{"formula": "C16H21NO2", "sg": "P2_1, no. 4", "xc": "r2SCAN+rVV10", "V_zz at the N nucleus [×10²¹ V/m²]": -12.1, "EFG asymmetry parameter η at the N site": 0.10, "magnitude of the N quadrupole coupling constant [MHz]": 5.97, "highest N NQR frequency [MHz]": 4.62}
{"formula": "LaZn2Ga5", "sg": "Immm, no. 71", "xc": "r2SCAN", "V_zz at the La nucleus [×10²¹ V/m²]": 6.57, "EFG asymmetry parameter η at the La site": 0.29, "magnitude of the La quadrupole coupling constant [MHz]": 32.7, "highest La NQR frequency [MHz]": 6.96, "V_zz at the Zn nucleus [×10²¹ V/m²]": 1.99, "EFG asymmetry parameter η at the Zn site": 0.33}